Simulation summary

crystal & symmetry & case & functional & ionization energy [eV] \\
\hline
NaYGeO4 & Pnma & (110) surface, ending in 2 O over GeO2, from the bulk band edges & DFT-HSE06 & 7.66 \\
hexagonal BaAl₂O₄(10-11) surface & No. 173 & terminated by 3 O over Al, from the bulk band edges & DFT-HSE06 & 6.82 \\
Ba₂LaInSe₄(111) surface & No. 10 & terminated by Se over Ba₂LaInSe₂, from the bulk band edges & DFT-HSE06 & 3.42 \\
BaSr₂GaO₄F(100) surface & No. 140 & terminated by Sr over 2 O, from the bulk band edges & DFT-r2SCAN & 1.85 \\